{"formula": "amorphous InGaZnO4", "case": "O atom (neighbours Ga at 1.84 Å (which has 3 O), Ga at 1.86 Å (4 O), In at 2.18 Å (6 O); 2.9 Å from the defect) at an O vacancy (charge +1; the missing O was bonded to 1 In, 1 Ga and 2 Zn; nearest metals Ga at 1.9 Å, Zn at 2.3 Å, In at 2.4 Å, Zn at 2.4 Å and In at 3.6 Å)", "xc": "r²SCAN", "remark": "a learned potential made the glass; it may ionize in a larger cell; this form is never the stable one in HSE06", "net s spin on the atom (in its PAW sphere) [electrons]": 0.005, "net p spin on the atom (in its PAW sphere) [electrons]": 0.052}